{"compound": "SbGaN2", "space_group": "P3m1", "method": "PBEsol", "remark": "without LO-TO splitting", "ω_max(Γ) [cm^-1]": 651}